First-principles data

Calculations on the gas-phase protolysis WH2Cp2 + CH3SH → WH2(CH3S)Cp + CpH with transition-state theory with Eckart tunneling on PBE0-D3(BJ)//ωB97X-D3(BJ) (remark: the same calculation in ωB97M-V missed its lab check on rates; part of the path wasn't followed, so the barrier may be higher) yield a base-10 logarithm of the limiting high-pressure rate constant k<sub>∞</sub> in cm³ molecule⁻¹ s⁻¹ at 100 °C of -31.6, a base-10 logarithm of the limiting high-pressure rate constant k<sub>∞</sub> in cm³ molecule⁻¹ s⁻¹ at 200 °C of -28.0, a base-10 logarithm of the limiting high-pressure rate constant k<sub>∞</sub> in cm³ molecule⁻¹ s⁻¹ at 300 °C of -25.7 and a base-10 logarithm of the limiting high-pressure rate constant k<sub>∞</sub> in cm³ molecule⁻¹ s⁻¹ at 400 °C of -24.0.
With transition-state theory with Eckart tunneling on ωB97M-V//ωB97X-D3(BJ), we obtain for MoHF<sub>5</sub> + SiH<sub>4</sub> → MoH<sub>2</sub>F<sub>4</sub> + SiH<sub>3</sub>F (gas-phase ligand exchange) (remark: not checked against measurements; a lower saddle may exist) a base-10 logarithm of the limiting high-pressure rate constant k<sub>∞</sub> in cm³ molecule⁻¹ s⁻¹ at 100 °C of -21.8, a base-10 logarithm of the limiting high-pressure rate constant k<sub>∞</sub> in cm³ molecule⁻¹ s⁻¹ at 200 °C of -20.0, a base-10 logarithm of the limiting high-pressure rate constant k<sub>∞</sub> in cm³ molecule⁻¹ s⁻¹ at 300 °C of -18.8 and a base-10 logarithm of the limiting high-pressure rate constant k<sub>∞</sub> in cm³ molecule⁻¹ s⁻¹ at 400 °C of -17.9.
Calculations on the gas-phase protolysis NiCp(NO) + N2H4 → Ni(NH2NH)(NO) + CpH with transition-state theory with Eckart tunneling on ωB97M-V//ωB97X-D3(BJ) (remark: this method missed its lab check on rates; spin-contaminated) yield a base-10 logarithm of the limiting high-pressure rate constant k<sub>∞</sub> in cm³ molecule⁻¹ s⁻¹ at 100 °C of -32.9, a base-10 logarithm of the limiting high-pressure rate constant k<sub>∞</sub> in cm³ molecule⁻¹ s⁻¹ at 200 °C of -28.7, a base-10 logarithm of the limiting high-pressure rate constant k<sub>∞</sub> in cm³ molecule⁻¹ s⁻¹ at 300 °C of -25.9 and a base-10 logarithm of the limiting high-pressure rate constant k<sub>∞</sub> in cm³ molecule⁻¹ s⁻¹ at 400 °C of -23.9.
Calculations on the gas-phase abstraction Mo((CH3)3CN)2Cl2 + SiCl3 → Mo((CH3)3CN)2Cl + SiCl4 with transition-state theory with Eckart tunneling on PW6B95-D3(BJ)//ωB97X-D3(BJ) (remark: not checked against measurements; overstated, as the saddle lies below the reactants) yield a base-10 logarithm of the limiting high-pressure rate constant k<sub>∞</sub> in cm³ molecule⁻¹ s⁻¹ at 100 °C of -15.4, a base-10 logarithm of the limiting high-pressure rate constant k<sub>∞</sub> in cm³ molecule⁻¹ s⁻¹ at 200 °C of -15.6, a base-10 logarithm of the limiting high-pressure rate constant k<sub>∞</sub> in cm³ molecule⁻¹ s⁻¹ at 300 °C of -15.6 and a base-10 logarithm of the limiting high-pressure rate constant k<sub>∞</sub> in cm³ molecule⁻¹ s⁻¹ at 400 °C of -15.7.
With transition-state theory with Eckart tunneling on PBE0-D3(BJ)//ωB97X-D3(BJ), we obtain for the gas-phase ligand exchange Ru(MeCp)2 + Al(CH3)3 → Ru(MeCp)(CH3) + Al(MeCp)(CH3)2 (remark: not checked against measurements; in ωB97M-V at 300 °C it's limited by the products' separation, so only an upper bound; one step's saddle wasn't found in DFT) a base-10 logarithm of the limiting high-pressure rate constant k<sub>∞</sub> in cm³ molecule⁻¹ s⁻¹ at 100 °C of -48.7, a base-10 logarithm of the limiting high-pressure rate constant k<sub>∞</sub> in cm³ molecule⁻¹ s⁻¹ at 200 °C of -39.9, a base-10 logarithm of the limiting high-pressure rate constant k<sub>∞</sub> in cm³ molecule⁻¹ s⁻¹ at 300 °C of -34.1 and a base-10 logarithm of the limiting high-pressure rate constant k<sub>∞</sub> in cm³ molecule⁻¹ s⁻¹ at 400 °C of -30.1.
Calculations on MoBr<sub>4</sub> + BCl<sub>3</sub> → MoBr<sub>3</sub>Cl + BBrCl<sub>2</sub> (gas-phase ligand exchange) with transition-state theory with Eckart tunneling on PBE0-D3(BJ)//ωB97X-D3(BJ) (remark: not checked against measurements; one step's saddle wasn't found in DFT) yield a base-10 logarithm of the limiting high-pressure rate constant k<sub>∞</sub> in cm³ molecule⁻¹ s⁻¹ at 100 °C of -17.1, a base-10 logarithm of the limiting high-pressure rate constant k<sub>∞</sub> in cm³ molecule⁻¹ s⁻¹ at 200 °C of -16.4, a base-10 logarithm of the limiting high-pressure rate constant k<sub>∞</sub> in cm³ molecule⁻¹ s⁻¹ at 300 °C of -16.0 and a base-10 logarithm of the limiting high-pressure rate constant k<sub>∞</sub> in cm³ molecule⁻¹ s⁻¹ at 400 °C of -15.7.
Calculations on the gas-phase conversion of NbF<sub>4</sub>I to NbF<sub>3</sub>I<sub>2</sub> via protonolysis by HI with release of HF with transition-state theory with Eckart tunneling on r²SCAN-D4//ωB97X-D3(BJ) (remark: the same calculation in ωB97M-V missed its lab check on rates) yield a base-10 logarithm of the limiting high-pressure rate constant k<sub>∞</sub> in cm³ molecule⁻¹ s⁻¹ at 100 °C of -18.2, a base-10 logarithm of the limiting high-pressure rate constant k<sub>∞</sub> in cm³ molecule⁻¹ s⁻¹ at 200 °C of -17.2, a base-10 logarithm of the limiting high-pressure rate constant k<sub>∞</sub> in cm³ molecule⁻¹ s⁻¹ at 300 °C of -16.5 and a base-10 logarithm of the limiting high-pressure rate constant k<sub>∞</sub> in cm³ molecule⁻¹ s⁻¹ at 400 °C of -16.1.
Calculations on the gas-phase abstraction Rh(MeCp)(chd) + Br → Rh(cyclo[C(CH2)CHCHCHCH])(chd) + HBr (chd: 1,3-cyclohexadiene) with transition-state theory with Eckart tunneling on ωB97M-V//ωB97X-D3(BJ) (remark: not checked against measurements) yield a base-10 logarithm of the limiting high-pressure rate constant k<sub>∞</sub> in cm³ molecule⁻¹ s⁻¹ at 100 °C of -14.0, a base-10 logarithm of the limiting high-pressure rate constant k<sub>∞</sub> in cm³ molecule⁻¹ s⁻¹ at 200 °C of -13.8, a base-10 logarithm of the limiting high-pressure rate constant k<sub>∞</sub> in cm³ molecule⁻¹ s⁻¹ at 300 °C of -13.6 and a base-10 logarithm of the limiting high-pressure rate constant k<sub>∞</sub> in cm³ molecule⁻¹ s⁻¹ at 400 °C of -13.5.